DFT results

1. intermetallic TiCo [P-6m2, hexagonal]: DFT (LDA) average volume per atom 12.6 Å³/atom
2. LuAgAs4O12 [P-1]: PET-MAD-S 1.6 (machine-learned potential) average volume per atom 13.9 Å³/atom
3. Bi2SbTe3 [P-3m1, trigonal], (0001) in-plane biaxial strain of -2.4%: DFT-PBEsol average volume per atom 31.5 Å³/atom
4. InGa2N3 (indium gallium nitride) [Cm, monoclinic], (001) in-plane biaxial strain of +3%: GFN1-xTB (tight binding) average volume per atom 14.8 Å³/atom